formula, case, functional, remark, result
rearranged clean β-Ga2O3(010) following O → 2 F substitution at 7.3 sites/nm², "reaction O(surface) + 2 HF(g) → 2 F(surface) + H2O(g), surface area of 1.37 nm² per cell", r²SCAN+rVV10, "not checked against measurements; a rebuilt layer, which a real surface needn't reach", "coverage-averaged reaction energy, 0 → this coverage -2.02 eV; average reaction energy from 5.1 per nm² to this coverage -1.30 eV"
"(2×1) Si(100) with H on every dimer atom, one each, plus 5.1 adsorbed HCl per nm²", "reaction HCl(g) → HCl(surface, split or whole), surface area of 1.18 nm² per cell", r²SCAN+rVV10, "this method missed its lab check on metals; a rebuilt layer, which a real surface needn't reach", "coverage-averaged reaction energy, 0 → this coverage -0.96 eV; average reaction energy from 3.4 per nm² to this coverage -0.95 eV"
clean Al(110) surface after uptake of 8.9 S atoms/nm², "reaction H2S(g) → S(surface) + H2(g), surface area of 0.90 nm² per cell", r²SCAN+rVV10, "this method missed its lab check; a rebuilt layer, which a real surface needn't reach", "coverage-averaged reaction energy, 0 → this coverage -1.88 eV"
initially bare wurtzite ZnO(10-10) with 0.7 O per 100 Å² each replaced by 2 Cl, "reaction O(surface) + 2 HCl(g) → 2 Cl(surface) + H2O(g), surface area of 1.34 nm² per cell", RPBE//r²SCAN+rVV10, not checked against measurements, "coverage-averaged reaction energy, 0 → this coverage -1.85 eV"
"Br-adsorbed NiSi(010) (7.1 atoms/nm² on the bare surface, Pnma setting with b shortest)", "reaction HBr(g) → Br(surface) + 1/2 H2(g), surface area of 1.13 nm² per cell", rev-vdW-DF2//r²SCAN+rVV10, "not checked against measurements; a rebuilt layer, which a real surface needn't reach; the starting surface has a lower form", "coverage-averaged reaction energy, 0 → this coverage -1.24 eV"
AlN(10-10) + 19.4 F/nm² (adsorbed on the bare surface), "reaction F(g) → F(surface), surface area of 0.93 nm² per cell", rev-vdW-DF2//r²SCAN+rVV10, "not checked against measurements; a rebuilt layer, which a real surface needn't reach", "coverage-averaged reaction energy, 0 → this coverage -4.89 eV"
initially bare surface of amorphous InGaZnO4 with sulfur replacing 6.0 oxygen atoms per square nanometer, "reaction O(surface) + H2S(g) → S(surface) + H2O(g), surface area of 1.16 nm² per cell", RPBE//r²SCAN+rVV10, "not checked against measurements; a rebuilt layer, which a real surface needn't reach; one patch of a glass that a learned potential made", "coverage-averaged reaction energy, 0 → this coverage -0.98 eV; average reaction energy from 3.4 per nm² to this coverage -0.80 eV"
"4H-SiC(0001), with one H on each top Si atom, after adsorbing 2.0 H per nm²", "reaction H(g) → H(surface), surface area of 0.98 nm² per cell", rev-vdW-DF2//r²SCAN+rVV10, "r2SCAN+rVV10 missed its lab check on metals; a rebuilt layer, which a real surface needn't reach; on the hexagonally stacked one of this polytype's two terraces", "coverage-averaged reaction energy, 0 → this coverage -1.76 eV"
GaN(0001) (initially 0.75 ML OH + 0.25 ML H2O filling the Ga top sites) with 1.0 F atoms per nm² in place of OH, "reaction OH(surface) + HF(g) → F(surface) + H2O(g), surface area of 1.05 nm² per cell", rev-vdW-DF2//r²SCAN+rVV10, not checked against measurements; the polar slab has an unscreened field; the starting surface has a lower form, "coverage-averaged reaction energy, 0 → this coverage -0.34 eV"
"TiN(111), with a full layer of O in the places of the next N, after adsorbing 19.4 F per nm²", "reaction 1/2 F2(g) → F(surface), surface area of 0.93 nm² per cell", rev-vdW-DF2//r²SCAN+rVV10, "not checked against measurements; a rebuilt layer, which a real surface needn't reach", "coverage-averaged reaction energy, 0 → this coverage -3.31 eV; average reaction energy from 12.9 per nm² to this coverage -3.14 eV"
"initially bare bixbyite Y2O3(111), after adsorbing 6.2 HF per nm²", "reaction HF(g) → HF(surface, split or whole), 1.94 nm² cell", rev-vdW-DF2//r²SCAN+rVV10, "not checked against measurements; a rebuilt layer, which a real surface needn't reach", "coverage-averaged reaction energy, 0 → this coverage -2.15 eV; average reaction energy from 4.6 per nm² to this coverage -1.66 eV"
InP(110) + 1.4 H/nm² (adsorbed on the bare surface), "reaction 1/2 H2(g) → H(surface), surface area of 1.47 nm² per cell", HSE06//r²SCAN+rVV10, r2SCAN+rVV10 missed its lab check on metals, "coverage-averaged reaction energy, 0 → this coverage -0.15 eV"
RuAl(110) + 16.0 F/nm² (adsorbed on the bare surface), "reaction F(g) → F(surface), surface area of 1.00 nm² per cell", rev-vdW-DF2//r²SCAN+rVV10, "r2SCAN+rVV10 missed its lab check; a rebuilt layer, which a real surface needn't reach; r2SCAN+rVV10's magnetism here may be an artefact", "coverage-averaged reaction energy, 0 → this coverage -5.21 eV"
rearranged NH2/NH-terminated amorphous Si3N4 after replacement of 1.7 NH2/nm² with Br, "reaction NH2(surface) + HBr(g) → Br(surface) + NH3(g), surface area of 1.16 nm² per cell", HSE06//r²SCAN+rVV10, not checked against measurements; its edge-sharing tetrahedra may be unusually reactive; one patch of a glass that a learned potential made, "coverage-averaged reaction energy, 0 → this coverage -0.40 eV; average reaction energy from 0.9 per nm² to this coverage -0.33 eV"
clean Pt(111) surface after uptake of 7.5 Br atoms/nm², "reaction 1/2 Br2(g) → Br(surface), surface area of 0.80 nm² per cell", r²SCAN+rVV10, "this method missed its lab check; a rebuilt layer, which a real surface needn't reach; r2SCAN+rVV10's magnetism here may be an artefact", "coverage-averaged reaction energy, 0 → this coverage -1.45 eV; average reaction energy from 5.0 per nm² to this coverage -1.09 eV"
"diamond (100) surface, initially bare with (2×1) symmetric dimers, with 23.7 × 10¹⁴ F atoms/cm² adsorbed", "reaction F(g) → F(surface), surface area of 1.01 nm² per cell", r²SCAN+rVV10, "this method missed its lab check on metals; a rebuilt layer, which a real surface needn't reach; r2SCAN+rVV10's magnetism here may be an artefact", "coverage-averaged reaction energy, 0 → this coverage -3.98 eV"
"hydroxylated m-HfO2 (001) surface, bridging OH density 7.6 nm⁻², following replacement of 7.6 OH nm⁻² by F", "reaction OH(surface) + 1/2 F2(g) → F(surface) + 1/2 O2(g) + 1/2 H2(g), surface area of 1.05 nm² per cell", HSE06//r²SCAN+rVV10, not checked against measurements, "coverage-averaged reaction energy, 0 → this coverage -0.69 eV"
clean W(110) surface after uptake of 7.1 O atoms/nm², "reaction H2O(g) → O(surface) + H2(g), surface area of 0.85 nm² per cell", RPBE//r²SCAN+rVV10, r2SCAN+rVV10 missed its lab check, "coverage-averaged reaction energy, 0 → this coverage -1.46 eV"
"initially bare rutile TiO2(110), after adsorbing 2.6 HF per nm²", "reaction HF(g) → HF(surface, split or whole), 1.15 nm² cell", RPBE//r²SCAN+rVV10, "not checked against measurements; a rebuilt layer, which a real surface needn't reach; sensitive to the slab's thickness", "coverage-averaged reaction energy, 0 → this coverage -0.95 eV; average reaction energy from 1.7 per nm² to this coverage -0.88 eV"
clean Cu(111) surface after uptake of 1.5 S atoms/nm², "reaction H2S(g) → S(surface) + H2(g), surface area of 0.66 nm² per cell", rev-vdW-DF2//r²SCAN+rVV10, r2SCAN+rVV10 missed its lab check, "coverage-averaged reaction energy, 0 → this coverage -1.21 eV"
"1L MoS2, chlorine-for-sulfur substitution, 5.7 atoms/nm²", "reaction S(surface) + 1/2 Cl2(g) → Cl(surface) + 1/2 S2(g), surface area of 1.40 nm² per cell", rev-vdW-DF2//r²SCAN+rVV10, "not checked against measurements; a rebuilt layer, which a real surface needn't reach", "coverage-averaged reaction energy, 0 → this coverage 1.52 eV"
"initially bare CoSi2(111), ending in a Si-Co-Si trilayer, after adsorbing 12.8 H per nm²", "reaction H(g) → H(surface), surface area of 1.10 nm² per cell", rev-vdW-DF2//r²SCAN+rVV10, not checked against measurements, "coverage-averaged reaction energy, 0 → this coverage -2.74 eV"
"fluorinated bixbyite In2O3(111), 3.4 bridging F nm⁻², after 0.6 O nm⁻² were each replaced by 2 F", "reaction O(surface) + F2(g) → 2 F(surface) + 1/2 O2(g), surface area of 1.78 nm² per cell", rev-vdW-DF2//r²SCAN+rVV10, not checked against measurements, "coverage-averaged reaction energy, 0 → this coverage -4.28 eV"
"rearranged form of bare C54-TiSi2(001), after adsorbing 5.1 H per nm²", "reaction H(g) → H(surface), surface area of 1.57 nm² per cell", rev-vdW-DF2//r²SCAN+rVV10, not checked against measurements, "coverage-averaged reaction energy, 0 → this coverage -2.60 eV"